{"compound": "1T-hafnium(IV) selenide", "system": "+1.5% biaxial strain in the (0001) plane", "method": "LDA", "remark": "doubtful: the gap is so narrow that the bands may be inverted", "me* [m0]": 0.44}